1. Mo2S6W [Cm, monoclinic], (001)-plane biaxial strain: +3%: PBE+D3(BJ) (remark: doubtful) electron effective mass 0.54 electron masses
2. ordered Ge0.25Si0.75O2 [P2/m, monoclinic], (001)-plane biaxial strain: +2%: HSE06@PBE theoretical band gap 5.11 eV
3. ordered Sn0.25Ge0.25Si0.5O2 [P3, trigonal], under 4 GPa: r²SCAN+D3(BJ) electron effective mass 0.56 electron masses
4. AlCaLaO4 [I4mm, tetragonal]: DFT-PBEsol lowest optical phonon at the zone centre (negative if imaginary) 133.8 cm⁻¹, mean electronic relative permittivity 4.321, long-wavelength refractive index (mean over directions) 2.079, birefringence (extraordinary less ordinary index) 0.026
5. ordered Ca0.5Sr0.5ZrO3 [Cmmm, orthorhombic]: MACE-MPA-0+D3(BJ) (machine-learned potential) (remark: without LO-TO splitting) highest zone-center phonon 749 cm⁻¹
6. Ag2S [Cmcm], started as Cmc21: DFT-r2SCAN energy relative to the Cmcm structure 0.32 meV/atom
7. Pt2Si (diplatinum silicide) [I4/mmm, tetragonal], +2.4% biaxial strain parallel to (110), zero out-of-plane strain: WC density of states within about 0.2 eV of the Fermi level 0.262 states/eV per atom, mean Fermi velocity 10.32 10⁵ m/s
8. ordered SrZr0.5Ti0.5O3 [P4mm, tetragonal]: MACE-MPA-0 (machine-learned potential) energy relative to the Amm2 structure 7.90 meV/atom
9. wurtzite indium(III) antimonide: DFT-PBE bulk modulus 38 GPa; vs expt.: InSb (F-43m): bulk modulus 48.31 GPa
10. Pb3STe2 [P-3m1, trigonal]: DFT-r2SCAN volume 31.9 Å³ per atom
11. HgNa2O2 [I4/mmm, tetragonal], (001)-plane biaxial strain: +2.4%: WC electron effective mass 0.56 electron masses
12. Re2S3Te [P3m1]: DFT-PBE density of states within about 0.2 eV of the Fermi level 0.706 states/eV per atom, spin polarisation near the Fermi level 18.19 %, largest spin moment on one atom 0.413 μB